DFT results

DFT (r2SCAN) gives Mg2Ta2FeCoIr2 in P-4m2, No. 115 a permittivity at 633 nm (ε1) of 12 and a permittivity at 633 nm (ε2) of 18.

DFT (r2SCAN) predicts that CaNiAu in Imma has a permittivity at 633 nm (ε1) of -7.5 and a permittivity at 633 nm (ε2) of 16.